Calculated properties

Calculations on Ba2ThSb4 (C2/m) with r²SCAN yield an average volume per atom of 39.2 Å³ per atom.
Calculations on Cs2O (P4/nmm) with GGA-PBE yield a magnetic moment of 0.00 Bohr magnetons per atom.
With r2SCAN+rVV10, we obtain for CsZr2Se4 (P2/m) an E_f of -1.64 eV atom⁻¹.
With r²SCAN, we obtain for CsPbBr3 (C2/m) an electronic contribution to the dielectric constant from r2SCAN of 3.43.
With DD-RSH-CAM, we obtain for NaAl(PO4)F (C2/c) a theoretical E_g^dir − E_g (DD-RSH-CAM) of 0.00 eV.
Calculations on Al2Te3 (Cc) with HSE yield a theoretical min. direct gap of 2.29 eV and a density of 4.45 g/cc. Experiment gives Al2Te3 (hexagonal) a density of 4.5 g/cm³ (298 K). Experiment gives Al2Te3 (hexagonal, P63mc) a band gap of 2.3 eV.
Calculations on Mn2Fe2O5 (Cmcm) with r²SCAN yield a largest atomic magnetic moment of 3.99 μ_B, a saturation magnetization of 0.00 T, a magnitude of the spin polarisation P at the Fermi energy of 100 % and an E(lowest non-FM order) − E(FM) of -132 meV per magnetic atom.
Calculations on Li5AgO4 (I-4) with r2SCANh yield an average volume per atom of 9.5 Å³ per atom.
With HSE, we obtain for AgS (C2/m) a theoretical min. direct gap of 1.79 eV.
Calculations on zincblende CdTe (F-43m) with HSE06+D3 yield a theoretical band gap of 1.67 eV. When it is measured, the band gap is 1.5 eV (sphalerite, at Γ).
Calculations on KCoCl4 (F222) with r2SCAN+U yield an average volume per atom of 45.7 Å³ per atom.
With r2SCAN+U, we obtain for CsNiF4 (P4/mmm) an average volume per atom of 15.6 Å³ per atom.
With r²SCAN, we obtain for CuNi2(HPO4)2(OH)2 (P21/c) an E_f of -1.58 eV atom⁻¹.
Calculations on ZnBe3MnS5 (P3m1) with r2SCAN+rVV10 yield a density of 3.09 g/cc, an E_hull (compound itself excluded from the hull) of 61 meV atom⁻¹ and an atomization energy per atom of 4.31 eV atom⁻¹.
With r²SCAN, we obtain for Zr2Mn3Be (R-3m) an E_f of -0.12 eV atom⁻¹.
Calculations on NiBe9 (R3m) with r²SCAN yield a magnetic moment of 0.00 Bohr magnetons per atom.
With DD-r2SCANH with spin-orbit coupling, we obtain for Ba3SrTa2O9 (P-3m1) an energy by which the lowest direct gap exceeds the band gap with the DD-r2SCANH functional of 0.11 eV.
With r²SCAN, we obtain for Na4ScO2F3 (P63mc) an E_f of -3.00 eV atom⁻¹.
Calculations on Hg3Al2Te6 (C2) with HSE yield a theoretical band gap of 1.29 eV.
With GGA-PBE, we obtain for Gd2CrS4 (I-42d) a theoretical min. direct gap of 0.40 eV.
Calculations on Mg2MnCuSi2 (P4/nmm) with r²SCAN yield a density of 3.83 g/cc, an E_hull (compound itself excluded from the hull) of 59 meV atom⁻¹, an atomization energy per atom of 3.51 eV atom⁻¹ and a density of states at the Fermi level of 0.32 per eV per atom.
Calculations on Na2Ni3O6 (C2/m) with r²SCAN (remark: the magnetic order is undecided) yield a largest atomic magnetic moment of 0.81 μ_B, a saturation magnetization of 0.20 T and an E(lowest non-FM order) − E(FM) of 0.0 meV per magnetic atom.
Calculations on LaZrSiH (P4/nmm) with r²SCAN yield an average volume per atom of 19.8 Å³ per atom.
With GGA-PBE, we obtain for TiBN (Cmcm) an average volume per atom of 8.6 Å³ per atom.
With r²SCAN, we obtain for NdHo3S6 (P21/m) a bulk modulus B of 79 GPa.
With GGA-PBE, we obtain for BaCuO (I4/mmm) an average volume per atom of 20.7 Å³ per atom.
Calculations on BaFe2Se4 (I-4) with r2SCAN+rVV10 yield an E_f of -0.91 eV atom⁻¹.
Calculations on ScRu4Si3 (Im-3m) with r²SCAN yield a magnetic moment of 0.00 Bohr magnetons per atom.
Calculations on CsRbCrO4 (P3m1) with r²SCAN yield an E_f of -2.14 eV atom⁻¹.
Calculations on Ba2MgCd3Sb4 (P3m1) with GGA-PBE yield a magnetic moment of 0.00 Bohr magnetons per atom.
Calculations on Ba2NdNbO6 (I4/m) (non-spin-polarized) with GGA-PBE yield a density of 6.26 g/cc. In experiments on Ba2NdNbO6 (Fm-3m), the density is 6.534 g/cm³.
With GGA-PBE, we obtain for TmPdIn (P-62m) (remark: 4f moments left out) a magnetic moment of 0.00 Bohr magnetons per atom.